BaLaAu2Zn2 (space group No. 164), In_Zn, sublattice concentration 1/8; optPBE-vdW; N(E) within ~0.4 eV of EF 0.756 states/eV per atom